formula  space group  theory  result
Bi4As2S3  P-3m1  r2SCAN shifted to the HSE06 gap + SOC  long-wavelength index of refraction 6.57; electronic dielectric constant 43.2; n at 589 nm 5.01; Δn(λ → ∞) 1.464; birefringence at a wavelength of 589 nm 0.554; direct absorption edge (α = 1 μm⁻¹) 0.37 eV
Cs2BaU2O7  I4/mmm  r2SCAN+U shifted to the HSE06 gap  long-wavelength index of refraction 1.94; electronic dielectric constant 3.77; n at 589 nm 1.98; Δn(λ → ∞) 0.058; birefringence at a wavelength of 589 nm 0.058; Abbe number Vd 34
BiCo2BP2O10  P21/m  r2SCAN+U shifted to the HSE06 gap  long-wavelength index of refraction 1.84; electronic dielectric constant 3.38; n at 589 nm 1.86; Δn(λ → ∞) 0.017; birefringence at a wavelength of 589 nm 0.020; Abbe number Vd 48
UTlS3  Pm-3m  r2SCAN+rVV10 shifted to the HSE06 gap  long-wavelength index of refraction 2.99; electronic dielectric constant 8.97; n at 589 nm 3.04; direct absorption edge (α = 1 μm⁻¹) 1.63 eV; computed onset–gap separation (E_onset − E_gap) 0.00 eV; direct absorption edge (α = 10 μm⁻¹) 1.71 eV
C6H2CdN2O4  P21/c  r2SCAN+rVV10 shifted to the HSE06 gap  long-wavelength index of refraction 1.82; electronic dielectric constant 3.31; n at 589 nm 1.87; Δn(λ → ∞) 0.239; birefringence at a wavelength of 589 nm 0.255; Abbe number Vd 22
Be2BO3I  R-3c  r2SCAN shifted to the HSE06 gap + SOC  long-wavelength index of refraction 1.78; electronic dielectric constant 3.16; n at 589 nm 1.81; Δn(λ → ∞) 0.141; birefringence at a wavelength of 589 nm 0.156; Abbe number Vd 35
PuAgI4  P2/m  r2SCAN+rVV10 shifted to the HSE06 gap  long-wavelength index of refraction 2.14; electronic dielectric constant 4.58; n at 589 nm 2.26; Δn(λ → ∞) 0.064; birefringence at a wavelength of 589 nm 0.078; direct absorption edge (α = 1 μm⁻¹) 2.37 eV
Sn2Na2S3  Cm  r2SCAN+rVV10 shifted to the HSE06 gap  long-wavelength index of refraction 2.59; electronic dielectric constant 6.68; n at 589 nm 3.04; Δn(λ → ∞) 0.206; birefringence at a wavelength of 589 nm 0.366; direct absorption edge (α = 1 μm⁻¹) 2.07 eV
C6H10CdN4O8S2  P21/c  r2SCAN+rVV10 shifted to the HSE06 gap  long-wavelength index of refraction 1.67; electronic dielectric constant 2.79; n at 589 nm 1.69; Δn(λ → ∞) 0.164; birefringence at a wavelength of 589 nm 0.178; Abbe number Vd 45
C30H30Dy2N2O16  P-1  r2SCAN+rVV10 shifted to the HSE06 gap  long-wavelength index of refraction 1.72; electronic dielectric constant 2.95; n at 589 nm 1.76; Δn(λ → ∞) 0.056; birefringence at a wavelength of 589 nm 0.062; Abbe number Vd 25
MoTl2F6  P-3m1  r2SCAN+U shifted to the HSE06 gap  long-wavelength index of refraction 1.82; electronic dielectric constant 3.31; n at 589 nm 1.86; Δn(λ → ∞) 0.031; birefringence at a wavelength of 589 nm 0.036; direct absorption edge (α = 1 μm⁻¹) 4.04 eV
TaO5P  Cc  r2SCAN shifted to the HSE06 gap  long-wavelength index of refraction 1.87; electronic dielectric constant 3.49; n at 589 nm 1.91; Δn(λ → ∞) 0.192; birefringence at a wavelength of 589 nm 0.215; Abbe number Vd 33